First-principles data

Calculations on the (110) surface of MgY2Au in P4/mmm (12.9 Å film) with HISS+SOC yield a DOS near E_F (about ±0.2 eV) of 0.672 states/eV per atom. Calculations on H2MnOCl2 in Pnma with DSH yield a calculated largest energy gap near the Fermi level of 7.283 eV, a calculated ε(lowest unoccupied) − ε(highest occupied) of 7.283 eV and a highest spin magnetic moment among all atomic sites of 4.682 μ_B. Calculations on Sc6AsS5 in C2/m with HSE06 (remark: doubtful: it includes the strain energy of another functional's geometry) yield a ΔH_f of -1.97 eV atom⁻¹. With HISS+SOC, we obtain for HgGa4P4Se in R3m a calculated smallest valence-to-conduction band gap at the same k-point of 1.933 eV. Calculations on ordered Hf0.5Ti1.5Sn in Amm2 with PET-OMAD-S (machine-learned potential) yield a cell volume per atom of 18.7 A^3/atom. Calculations on the Ti6C2O (001) surface in P42/mnm (13.7 Å film) with rMS-RPBEl yield a calculated energy gap of 0.00 eV. With PET-OMat-S (machine-learned potential), we obtain for ordered KAlSe1.5S0.5 in P1 a bulk modulus B of 14 GPa. Calculations on the Zr4Hf2Sc (11-20) surface in R-3m (6.4 Å film) with r2SCAN yield a mean nearest-neighbour (NN) spacing of 3.029 Å, a height difference between the highest and lowest nuclei in the film of 4.877 Å and a separation of the closest pair of atoms of 2.970 Å. Calculations on the Al2IrTi (100) surface in I-4m2 (5.8 Å film) with r2SCAN+SOC yield a DOS near E_F (about ±0.2 eV) of 0.645 states/eV per atom. Calculations on AuV5 in P2/m with PET-OMAD-S (machine-learned potential) yield a Hill shear modulus of 73.34 GPa, a polycrystalline Young's modulus (Hill) of 194.8 GPa, a Poisson's ratio (Hill) of 0.328, a longitudinal acoustic velocity (polycrystalline average) of 5.567 km s⁻¹, a shear sound speed (polycrystalline) of 2.817 km s⁻¹ and an elastic-constant Debye temperature T_D of 394.6 K. With SCAN, we obtain for Sn substituting for Sb in Hf5GaSb3 in P63/mcm (1 in 12) a DOS near E_F (about ±0.4 eV) of 0.385 states/eV per atom. Calculations on a neutral missing Hf atom (site 1 of 2) in IrWHf2O8 in Cmm2 (24-atom cell) with optPBE-vdW yield a DOS near E_F (about ±0.4 eV) of 0.395 states/eV per atom. With Stillinger-Weber (force field), we obtain for Zn3SSeTe in Imm2 a lowest zone-center optical phonon frequency (negative if imaginary) of 88.56 cm^-1. Calculations on SrAgAl6 in P4/mmm with LDA yield a DOS near E_F (about ±0.4 eV) of 0.278 states/eV per atom. Calculations on the AlFe3Si2 (110) surface in P4/mmm (3.9 Å film) with PBEsol yield a work function of 4.79 eV. With MS1, we obtain for neutral S on the Ag site in SnAg2Sc2S6 in C2/m (33-atom cell, from the pure elements) (remark: doubtful: it includes the strain energy of another functional's geometry) a formation energy E_f of 1.67 eV. With HSE06, we obtain for the Sn6Ni4Ca (001) surface in I-42m (9.4 Å film) a DOS near E_F (about ±0.2 eV) of 0.344 states/eV per atom. With PBEsol, we obtain for the tungsten digermanide (100) surface in Pnma (6.4 Å film) a surface energy γ of 2.01 J m⁻². With PBEsol, we obtain for the In4PtSr (110) surface in Cmcm (4.4 Å film) a work function of 3.76 eV. Calculations on the neutral Rh self-interstitial in PtRhYSi2 in I-4m2 (25-atom cell, from the pure elements) with PBEsol yield a formation energy E_f of 1.89 eV. Calculations on In3S4 in Fd-3m with vdW-DF-cx (remark: doubtful: it includes the strain energy of another functional's geometry) yield a ΔH_f of -0.60 eV atom⁻¹. With optB88-vdW, we obtain for a (100) surface slab of IrZrSi (about 13 Å thick, with Pb for the outermost Si) a work function of 4.09 eV. Calculations on a Cu dopant on a Zn site in ZnYGe in P63/mmc (1 in 12) with r2SCAN yield a DOS near E_F (about ±0.4 eV) of 0.220 states/eV per atom. Calculations on Cr substituting for B in zinc-blende BP in F-43m (1 in 27) with r2SCAN yield an a of 4.571 Å, a ⟨d_NN⟩ (dopant site, 4-fold coordination) of 2.195 Å and a change in average atomic volume of 2.294 %.